DFT results

According to LAK ΔSCF on r2SCAN geometries, an O atom (of a hydroxyl; neighbours Zn at 1.94 Å (which has 4 O), Zn at 1.95 Å (4 O), In at 2.56 Å (4 O); H at 0.995 Å; 1.0 Å from the defect) at interstitial H (charge -1; as a hydroxyl; nearest metals Zn at 2.4 Å, Zn at 2.4 Å, Zn at 2.4 Å, Zn at 2.9 Å and Zn at 3.0 Å) in amorphous InGaZnO4 (remark: a learned potential made the glass; metals trap two of the electrons, and in HSE06 such forms are almost never as stable as charge +1; includes a lasting rearrangement of the glass; without the cell's charged background, about 0.2 eV higher per unit of positive charge) has an O 1s chemical shift in binding energy, referenced to the average of all O sites in the defect-free film of 0.92 eV.
At the ωB97M-V/C-PCM//B3LYP-D4 level, the aqueous cleavage of the Si-O bond of SiF3-OH by OH⁻ (microsolvated by 3 extra waters, 1 mol/L etchant, associative route, not the most favorable path found) (remark: this method missed its lab check) shows a free energy of activation ΔG_act (25 °C, max. rise from reactants or any prior minimum) of 73.0 kJ mol⁻¹.
According to ωB97M-V//ωB97X-D3(BJ), the gas-phase dissociative electron attachment e⁻ + SnCl3(OPh) → SnCl3⁻ + OPh (remark: not checked against measurements) has an Eth (thermochemical, 0 K) of -1.77 eV.
At the B2GP-PLYP-D3(BJ)//ωB97X-D3(BJ) level, the gas-phase dissociative electron attachment e⁻ + GeCl2(OMe2) → GeCl(OMe2) + Cl⁻ (remark: not checked against measurements) shows an Eth (thermochemical, 0 K) of 0.60 eV.
At the r2SCAN+rVV10 level, the reaction SiHCl3(g) → SiHCl2* + Cl* (dissociative adsorption; the two halves go to the two atoms of one dimer) at whichever two nearby dimer atoms give the lowest path (bare Ge and bare Ge) on clean Ge(001)-(2×1) under −1.5% biaxial strain (slab model with a 2.48 nm² lateral cell) (remark: not checked against measurements) shows a reactant adsorption energy (negative if bound) of -0.40 eV and a reaction energy ΔE, separated reactants → product of -1.61 eV.
According to r2SCAN+rVV10, the band of the rock of NH2 bonded to Hf and N (mixed with the twist of NH2 bonded to Hf and N; one mode per cell) at the reacting site after the step O-HfCl3* + N2H4 → O-HfCl2(NHNH2)* + HCl (earlier: HfCl4 binds at O-H and loses Cl as HCl) on α-cristobalite SiO2(101) with 4.9 single silanols per nm² (1.6 nm² cell) (remark: such values missed their lab check in r2SCAN+rVV10; the product may have lower forms) has a harmonic normal-mode frequency of 592 cm^-1 and a harmonic wavenumber ν̃ of the deuterated analogue (D instead of H) of 440 cm^-1.
At the r²SCAN level, a carbon vacancy in 4H-SiC (k-type C site, M = 1 μB (q = +1), M = 0 μB (q = 0), metastable structure at q = 0) (remark: a lower electronic state was found; from an extrapolated curve; such barriers missed their lab check, and real ones can be far lower) shows a classical barrier for hole capture at charge state 0 (configuration-coordinate diagram) of 0.29 eV.
At the optB88-vdW//rev-vdW-DF2 level, the dissociation of Al(N(CH3)2)3F* into Al(N(CH3)2)3* and F* on Al/Rh-terminated RhAl(110) (remark: this method puts whole depositions too far uphill) shows a reaction energy for separately adsorbed reactants and products of 0.34 eV.
According to r2SCAN+rVV10, (benzene)(1,3-cyclohexadiene)ruthenium adsorbed on a full inhibitor layer of acetylacetone (enol) (bound by Hacac + NH2* → C5H7O2* + NH3; 3.4 per nm²) on a-Si3N4 slab terminated by NH2 (4.3 nm⁻²) and NH (4.3 nm⁻²) (1.16 nm² of surface per supercell) (remark: not checked against measurements; one patch of a glass that a learned potential made; the slab has a lower form) has an energy change on adsorption of the intact molecule (negative if bound) of -0.62 eV.
At the optB88-vdW//rev-vdW-DF2 level, the reaction CH2CHC* → CHCHC* + H* on Al-terminated RuAl(100) (remark: not checked against measurements) shows a reaction energy for separately adsorbed reactants and products of 0.29 eV.
According to r2SCAN ΔSCF on r2SCAN+rVV10 geometries, an N atom (bonded to 2 C and Ta, and to Rh of the surface; one of 3 alike) of intact adsorbed Ta(NMe2)5 on bare Rh(111) (coverage 1.01 per nm²) (remark: not checked against measurements; at best metastable, as a reacted form is lower) has a core-level N 1s binding-energy shift (relative to N bonded to 2 C and Ta in gaseous Ta(NMe2)5, 1.45, 1.45 and 2.04 Å from its heavy neighbours, after adding the adsorbate-free surface's work function) of 0.71 eV, an initial-state part of the N 1s shift (relative to N bonded to 2 C and Ta in gaseous Ta(NMe2)5, 1.45, 1.45 and 2.04 Å from its heavy neighbours, after adding the adsorbate-free surface's work function) of 3.01 eV and a final-state (screening) part of the N 1s shift (relative to N bonded to 2 C and Ta in gaseous Ta(NMe2)5, 1.45, 1.45 and 2.04 Å from its heavy neighbours, after adding the adsorbate-free surface's work function) of -2.30 eV.
According to transition-state theory with Eckart tunneling on r2SCAN-D4//ωB97X-D3(BJ), the gas-phase reaction Al(CH3CH(CH3)O)(CH3)2 + cyclo[OSiH2OSiH2OSiH2OSiH2] → Al(OSiH2OSiH2OSiH2OSiH2CH3)(CH3CH(CH3)O)(CH3) (second reactant: a molecular model of a siloxane ring of four Si; surface modeled: silica) (remark: not checked against measurements) has a log10 rate constant (cm3 molecule-1 s-1, 100 °C, high-P limit) of -21.4, a log10 rate constant (cm3 molecule-1 s-1, 200 °C, high-P limit) of -20.6, a log10 rate constant (cm3 molecule-1 s-1, 300 °C, high-P limit) of -20.1 and a log10 rate constant (cm3 molecule-1 s-1, 400 °C, high-P limit) of -19.6.
At the RPBE level, Ni segregant at the Ti-terminated Ir(111)/TiN(111) coincidence interface (interfacial solute density of one atom per 1.02 nm², 16:13 surface cells in coincidence at 13.9°, TiN side strained by 0.8% and 0.8%) (remark: the same calculation in r2SCAN missed its lab check; an idealized interface, with no sites tried inside the TiN; the conductor would break within itself first) shows a Rice-Wang embrittlement energy per solute atom, signed negative for embrittlers and positive for cohesion enhancers, solute ending up on the TiN fracture surface of 0.10 eV.
According to HSE06-D3(BJ)//r2SCAN+rVV10, tetrakis(dimethylamido)hafnium adsorbed on a full inhibitor layer of aniline (bound by aniline + OH* → C6H6N* + H2O; 2.7 per nm²), less one molecule per cell, on amorphous TiO2 with 4.1 OH/nm² (1.46 nm² of surface per supercell) (remark: not checked against measurements; one patch of a glass that a learned potential made) has an energy change on adsorption of the intact molecule (negative if bound) of -2.29 eV.
At the detailed balance with unit sticking on optB88-vdW//rev-vdW-DF2 level, atomic Cl adsorbed on N-terminated ε-TaN(10-11) (remark: the same calculation in rev-vdW-DF2 missed its lab check on binding energies) shows a log10 k_des (s⁻¹) at 200 °C of -36.2, a log10 k_des (s⁻¹) at 300 °C of -27.4 and a log10 k_des (s⁻¹) at 400 °C of -21.2.
According to RPBE, Ni at the Σ9 (114)[1-10] symmetric tilt grain boundary in bcc Mo (one solute atom per 0.84 nm²) (remark: only its sign in r2SCAN was checked against measurements) has a free-surface minus interface segregation energy per solute atom (Rice-Wang, negative = embrittling), with the solute at its as-cleaved surface site of -0.12 eV.
At the r2SCAN+rVV10 level, a free-standing (001) film of 6 cation layers cut from tetragonal (P42/nmc) HfO2 (indexed on a 3.6 × 3.6 × 5.2 Å cell, with 2 H2O taken up on each face per 25 Å² cell) (remark: not checked against measurements; the film left that phase as it relaxed, and what it became depends on the search; sensitive to the arrangement of H) shows a ⟨d(H2O–cation)⟩ for H2O bound to 1 cation (higher-vacuum-level surface) of 2.32 angstrom and an average H2O Bader charge on the termination with the higher vacuum level (species bound to 1 cation) of 0.02 e.
At the r²SCAN level, P-4m2 Si3Ge with 2.5×10²⁰ Sb atoms/cm³ occupying 0.694% of the Si positions (ordered alloy, periodic array of neutral dopants, site beside 2 Si and 2 Ge, at the undoped r2SCAN lattice, site symmetry mm2) (remark: not checked against measurements; another form is close in energy, and other methods may prefer it) shows a change in Fermi level penetration into the conduction band caused by the spin–orbit interaction (undoped host, rigid-band model, matched electron concentration) of 0.000 eV.
At the r2SCAN+rVV10 level, isolated Nb atom on suspended pristine bilayer SiO2 (hexagonal) (activated state for permeation through the membrane) shows a deformation energy of the sheet of 0.46 eV.
According to r2SCAN with semicore states, an O atom (bonded to 3 Ga and 1 Zn at 1.95 to 2.21 Å) in amorphous gallium-zinc oxide (5:1 Ga:Zn) (quenched structure 1, no defects) (remark: such values missed their lab check; a learned potential made the glass) has a C_Q(¹⁷O) of 3.27 MHz.
At the rev-vdW-DF2 level, the reaction Ir(hfac)* + O* → Ir(CF3C(O)CC(CF3)O)* + OH* on Ir(211) (hfac: hexafluoroacetylacetonate) shows a d(C–H) at the transition state for the bond being cleaved of 1.35 angstrom, a dTS(H-O), forming bond of 1.27 angstrom, a magnitude of the imaginary vibrational wavenumber at the saddle point, slab kept rigid of 1330 cm^-1, a total net Bader charge of the adsorbed species in the TS geometry of -1.18 e and a ZPE correction to Ea,fwd of -0.16 eV.
According to HSE06 on r2SCAN+rVV10 geometries, rs-Al0.67Sc0.33N with 16.7 cation% Y (0 GPa, Al24Sc16Y8N48 quasirandom supercell, single configuration) (remark: not checked against measurements) has a valence band offset relative to the wurtzite phase (anion-aligned) of 0.98 eV and a conduction band minimum relative to that of the wurtzite phase, anion-aligned of -1.16 eV.
According to r2SCAN+rVV10, COS adsorbed on bare Cu(111) (coverage 1.14 per nm², intact) (remark: at best metastable, as a reacted form is lower in r2SCAN+rVV10) has a slab deformation energy of 0.03 eV, a deformation energy of the adsorbate of 0.01 eV, an interaction energy (E_int) of the distorted fragments, adsorbate and surface of -0.43 eV, a nonlocal dispersion contribution to the adsorption energy of -0.23 eV, an adsorption ΔZPE of 0.00 eV and a highest-frequency harmonic mode of the adsorbate of 2083 cm^-1.
According to harmonic transition-state theory on r2SCAN+rVV10//rev-vdW-DF2, the reaction CCC(CH3)CO* → CCC(CH2)CO* + H* on Ru(10-15) (remark: the same calculation in rev-vdW-DF2 missed its lab check on barriers) has a log10 of the forward rate coefficient in s⁻¹ at 200 °C of 4.8, a log10 of the forward rate coefficient in s⁻¹ at 300 °C of 6.2, a log10 of the forward rate coefficient in s⁻¹ at 400 °C of 7.2 and a base-10 logarithm of the per-site reverse rate constant in s⁻¹ at 300 °C and unit coverages of 4.9.